Simulation summary

Task: estimate the r2SCAN with HSE06's shift result for amorphous In0.62Sn0.38O1.69 (remark: a learned potential made the glass).
Answer: refractive index at a wavelength of 633 nm 2.124

Task: estimate the r2SCAN with HSE06's shift result for amorphous Ga0.75Mg0.25O1.375 (remark: a learned potential made the glass).
Answer: refractive index at a wavelength of 633 nm 1.829

Q: What does r2SCAN with HSE06's shift give for amorphous B–C–N–H (60 at.% B, 17 at.% C, 15 at.% N and 8 at.% H, 2.468 g/cm3) (remark: a learned potential made the glass; this method failed a lab check: refractive index)?
A: The refractive index at a wavelength of 633 nm is 2.836.

Q: What does r2SCAN with HSE06's shift give for amorphous Ga0.45In0.3Zn0.25O1.375 (remark: a learned potential made the glass)?
A: The refractive index at a wavelength of 633 nm is 2.002.

Q: What does r2SCAN with HSE06's shift give for amorphous Zn69Ga22In9 oxide (remark: a learned potential made the glass)?
A: The refractive index at a wavelength of 633 nm is 2.019.

Q: What does r2SCAN with HSE06's shift give for amorphous In0.53Ga0.47O1.5 (remark: a learned potential made the glass)?
A: The refractive index at a wavelength of 633 nm is 2.014.

Q: What does r2SCAN with HSE06's shift give for amorphous Sn0.66In0.34O1.83 (remark: a learned potential made the glass)?
A: The refractive index at a wavelength of 633 nm is 2.100.

Q: What does r2SCAN with HSE06's shift give for amorphous Ga0.95Zn0.05O1.475 (remark: a learned potential made the glass)?
A: The refractive index at a wavelength of 633 nm is 1.897.

Task: estimate the r2SCAN with HSE06's shift result for amorphous H31B27C23N19 at 2.721 g/cm³ (remark: a learned potential made the glass; this method failed a lab check: refractive index).
Answer: refractive index at a wavelength of 633 nm 2.457

Q: What does r2SCAN with HSE06's shift give for amorphous Zn0.55Sn0.21Ga0.13Al0.11O1.33 (remark: a learned potential made the glass)?
A: The refractive index at a wavelength of 633 nm is 1.972.

Q: What does r2SCAN with HSE06's shift give for amorphous H17N22O6Si55 (2.617 g/cm3) (remark: a learned potential made the glass; this method failed a lab check: refractive index)?
A: The refractive index at a wavelength of 633 nm is 2.917.